Computed values

Q: What does optB88-vdW//rev-vdW-DF2 give for H2* → 2 H* on Ni/Si-terminated NiSi(111) at 6.9 Cl nm⁻² precoverage (lateral cell area: 1.16 nm²) (remark: not checked against measurements; the layer rearranges into a higher form than its reference, and a lower one may exist)?
A: The ΔE_rxn (species adsorbed separately) is 0.16 eV.

Task: estimate the PBE0-D3(BJ) on r2SCAN+rVV10 geometries result for the reaction Ge-Se + NH3 → Ge-NH2 + H-Se of one molecule with one Ge-Se bond in amorphous GeSe2 (at one 2.4 Å bond picked for a low transition state, with the attacked Ge bonded to 4 Se, and the leaving Se to 2 Ge at an angle of 79° to the bond) (remark: the same calculation in r2SCAN+rVV10 missed its lab check on reaction energies; a learned potential made the glass).
Answer: reaction energy relative to the gas-phase molecule and the pristine glass (negative = exothermic) 0.20 eV

Task: estimate the rev-vdW-DF2 result for breakdown of CH3OH* into CH3* and OH* on an Mo(321) surface carrying a preadsorbed Br layer of 6.3 atoms per nm² (lateral cell area: 1.11 nm²) (remark: not checked against measurements).
Answer: ΔE_rxn (species adsorbed separately) -1.45 eV

Task: estimate the rev-vdW-DF2 result for the surface reaction RuH2(PF3)_ads → RuH(PF3)_ads + H_ads on RuAl(110), Al/Ru termination (remark: this method puts whole depositions too far uphill; a ligand is bound by another atom than usual).
Answer: ΔE_rxn (species adsorbed separately) -0.37 eV

Q: What does RPBE//rev-vdW-DF2 give for the reaction Ru(dmbd)(CO)3* + O* → Ru(CO)3* + CH3C(CH2)C(CH3)CH2O* on Ru(10-15) (dmbd: 2,3-dimethylbutadiene) (remark: this method puts whole depositions too far uphill)?
A: The ΔE_rxn (species adsorbed separately) is -0.19 eV.

Task: estimate the rev-vdW-DF2 result for the SiH3Cl* → SiH2Cl* + H* step on Si-terminated Mo3Si(110) at a N(CH3)2 precoverage of 3.7 nm⁻² (lateral cell area: 1.35 nm²) (remark: not checked against measurements; an adsorbed state may be short-lived; the layer rearranges into a higher form than its reference, and a lower one may exist; the search may have missed a lower arrangement of the layer).
Answer: ΔE_rxn (species adsorbed separately) 0.22 eV

Q: What does r2SCAN+rVV10//rev-vdW-DF2 give for the reaction AlH(acac)* → AlH* + acac* on Al/Cu-terminated θ-CuAl2(101) (acac: acetylacetonate) (remark: this method puts whole depositions too far uphill)?
A: The ΔE_rxn (species adsorbed separately) is 0.75 eV.

Task: estimate the rev-vdW-DF2 on r2SCAN+rVV10 geometries result for the reaction Si-C + CH3OH → Si-OCH3 + H-C of one molecule with one Si-C bond in a-SiBCN containing 8 at.% H (Si28B24N54C8H10 cell) (at one Si–C bond (1.82 Å) chosen for its low-lying transition state, where the attacked Si has 3 N and 1 C neighbors and the leaving C has 1 B and 2 Si, at 106° and 133° to the bond) (remark: the same calculation in r2SCAN+rVV10 missed its lab check on reaction energies; the glass is a bond-switching model; other bonds change too; this glass's gap and easiest reactions may be those of defects; the attacked bond doesn't fully break; counted from a lower form of the glass).
Answer: reaction energy relative to the gas-phase molecule and the pristine glass (negative = exothermic) -0.88 eV

Task: estimate the rev-vdW-DF2 result for the ligand-loss step in which adsorbed Cu(CH3CH(CH3)NC(CH2)NCH(CH3)CH3) sheds its CH3CH(CH3)NC(CH2)NCH(CH3)CH3 ligand, which stays adsorbed, leaving Cu*, on η2-CuAl(001) terminated by both Al and Cu (axes b < c < a) (remark: this method puts whole depositions too far uphill).
Answer: ΔE_rxn (species adsorbed separately) 0.00 eV

Q: What does r2SCAN+rVV10//rev-vdW-DF2 give for SiH2(CH3)2(ads) → SiH(CH3)2(ads) + H(ads) on the Co(0001) surface (remark: not checked against measurements)?
A: The ΔE_rxn (species adsorbed separately) is -1.81 eV.

Q: What does PBE0-D3(BJ) on r2SCAN+rVV10 geometries give for the reaction Si-O + H2S → Si-SH + H-O of one molecule with one Si-O bond in borophosphosilicate glass with three B and two P to 14 Si (modelled as Si28B6P4O75) (at one 1.62 Å bond picked as typical, with the attacked Si bonded to 4 O, and the leaving O to 2 Si at an angle of 136° to the bond) (remark: the same calculation in r2SCAN+rVV10 missed its lab check on reaction energies; the glass is a bond-switching model)?
A: The reaction energy relative to the gas-phase molecule and the pristine glass (negative = exothermic) is 1.16 eV.

Task: estimate the r2SCAN+rVV10//rev-vdW-DF2 result for splitting of chemisorbed CH3N(CH2)CH2CH2N into adsorbed CH2N(CH2)CH2CH2N and a hydrogen adatom on Al-terminated Ni2Al3(10-11) (remark: not checked against measurements).
Answer: ΔE_rxn (species adsorbed separately) -0.16 eV